{"compound": "Janus SnSSe", "space_group": "P3m1", "system": "sheet, 3 layers", "method": "PBE+D3(BJ)", "remark": "doubtful", "ionization potential [eV]": 6.34}
{"compound": "rock-salt VC", "space_group": "Fm-3m", "system": "Ti_V defect, Ti doping level: 25%", "method": "LDA", "lattice constant a [Å]": 4.129, "mean distance from the doped site to its 6 nearest neighbours [Å]": 2.064, "change in volume per atom [%]": 3.021}